Within r²SCAN+rVV10, the reaction Hf(hfac)* + Cl* + Hhfac(g) → Hf(hfac)2* + HCl(g) at a top Hf atom (originally bonded to 4 O and 3 Cl) on chlorinated monoclinic HfO₂(1̄11) surface at a Cl coverage of 9.2 nm⁻² (1.31 nm² cell) (remark: not checked against measurements; includes the strain of a crowded layer; may include a rearrangement of the surface) is found to have an energy of reaction for ligand uptake of -0.41 eV.

Within RPBE//r²SCAN+rVV10, the reaction Zr(py)* + pyridine(g) → Zr(py)2* (py = pyridine) at a top Zr atom (originally bonded to 6 F) on (100) face of β-ZrF₄ (1.54 nm² cell) (remark: not checked against measurements; a state may be metastable) is found to have an energy of reaction for ligand uptake of 0.39 eV.

The reaction Hf(hfac)3* + F* + Hhfac(g) → Hf(hfac)4* + HF(g) at a top Hf atom (originally bonded to 6 F) on HfF₄ in the amorphous phase (1.39 nm² cell) was studied in rev-vdW-DF2//r²SCAN+rVV10 (remark: not checked against measurements; a state may be metastable; crowded by its periodic images; includes a rearrangement of the surface; one site of one small amorphous model), where its energy of reaction for ligand uptake equals 0.37 eV.

Within RPBE//r²SCAN+rVV10, the reaction Sn* + F* + H2(g) → SnH* + HF(g) at a top Sn atom (originally bonded to 5 O and 1 F) on fluorinated rutile SnO2(110), with 9.3 F per nm² (1.29 nm² cell) (remark: not checked against measurements; a state may be metastable; sensitive to the slab's thickness) is found to have an energy of reaction for ligand uptake of 0.26 eV.

Within ωB97M-V//r²SCAN+rVV10, the reaction Zn* + F* + Zn(C2H5)2(g) → Zn(C2H5)* + ZnF(C2H5)(g) at a top Zn atom (originally bonded to 4 F and 1 O) on fluorinated w-ZnO(101̄0) (11.9 F/nm²) (1.34 nm² cell) (remark: not checked against measurements; the surface is metastable, as it has a lower form) is found to have an energy of reaction for ligand uptake of 0.36 eV.

The reaction Hf(acac)3* + F* + Sn(acac)2(g) → Hf(acac)4* + SnF(acac)(g) at a top Hf atom (originally bonded to already come out onto the surface, 6.3 Å from its site, and has 6 F) on fluorinated (1̄11) surface of monoclinic HfO₂ with 18.3 F atoms per nm² (in a rebuilt form of the surface, 1.31 nm² cell) was studied in RPBE//r²SCAN+rVV10 (remark: not checked against measurements; a state may be metastable; crowded by its periodic images; the surface has many rebuilt forms, and lower ones may exist; the surface is metastable, as it has a lower form), where its energy of reaction for ligand uptake equals 1.65 eV.

Within ωB97M-V//r²SCAN+rVV10, the reaction Mg(acac)* + F* + Sn(acac)2(g) → Mg(acac)2* + SnF(acac)(g) at a top Mg atom (originally bonded to 5 F) on (110) surface of MgF₂ (1.58 nm² cell) (remark: not checked against measurements; a state may be metastable) is found to have an energy of reaction for ligand uptake of -0.06 eV.

Within RPBE//r²SCAN+rVV10, the reaction InI* + F* + SiI4(g) → InI2* + SiFI3(g) at a top In atom (originally bonded to 3 O and 3 F) on F-terminated bixbyite In₂O₃(111) (3.4 F nm⁻²) (1.78 nm² cell) (remark: not checked against measurements; a state may be metastable) is found to have an energy of reaction for ligand uptake of -0.56 eV.

Within rev-vdW-DF2//r²SCAN+rVV10, the reaction ZnCl* + F* + SiCl4(g) → ZnCl2* + SiFCl3(g) at the added Zn atom (originally bonded to 5 F) on ZnF₂ (110) with one ZnF₂ unit added (1.65 nm² cell) (remark: not checked against measurements) is found to have an energy of reaction for ligand uptake of -0.82 eV.

The reaction Zr* + F* + CH4(g) → Zr(CH3)* + HF(g) at a top Zr atom (originally bonded to 6 F) on ZrF₄ in the amorphous phase (1.39 nm² cell) was studied in ωB97M-V//r²SCAN+rVV10 (remark: not checked against measurements; one site of one small amorphous model), where its energy of reaction for ligand uptake equals 2.55 eV.

The reaction Al* + F* + SiBr4(g) → AlBr* + SiFBr3(g) at a top Al atom (originally bonded to 5 F) on amorphous AlF3 (1.39 nm² cell) was studied in HSE06-D3(BJ)//r²SCAN+rVV10 (remark: not checked against measurements; one site of one small amorphous model), where its energy of reaction for ligand uptake equals -0.17 eV.

The reaction Ga(py)* + pyridine(g) → Ga(py)2* (py = pyridine) at a top Ga atom (originally bonded to 3 F and 2 O) on fluorinated β-Ga2O3(010), with 11.6 F per nm² (1.37 nm² cell) was studied in RPBE//r²SCAN+rVV10 (remark: not checked against measurements; a state may be metastable; crowded by its periodic images; the surface is metastable, as it has a lower form), where its energy of reaction for ligand uptake equals 0.46 eV.

Within r²SCAN+rVV10, the reaction Ni(CO)* + CO(g) → Ni(CO)2* at a top Ni atom (originally bonded to 5 Cl) on NiCl2(10-14) (1.44 nm² cell) (remark: not checked against measurements) is found to have an energy of reaction for ligand uptake of 0.12 eV.

Within rev-vdW-DF2//r²SCAN+rVV10, the reaction AlI* + F* + HI(g) → AlI2* + HF(g) at a top Al atom (originally bonded to 3 O and 3 F) on fluorinated α-Al₂O₃(0001), θ(F) = 15.3 nm⁻² (1.37 nm² cell) (remark: not checked against measurements) is found to have an energy of reaction for ligand uptake of 1.61 eV.

The reaction La(py)* + pyridine(g) → La(py)2* (py = pyridine) at a top La atom (originally bonded to 9 F) on (0001) surface of LaF₃ (1.33 nm² cell) was studied in r²SCAN+rVV10 (remark: not checked against measurements; a state may be metastable), where its energy of reaction for ligand uptake equals 0.04 eV.

Within RPBE//r²SCAN+rVV10, the reaction Y* + F* + Si(CH3)3(OCH3)(g) → Y(OCH3)* + SiF(CH3)3(g) at a top Y atom (originally bonded to 8 F) on (010) surface of YF₃ (1.66 nm² cell) (remark: not checked against measurements) is found to have an energy of reaction for ligand uptake of 0.19 eV.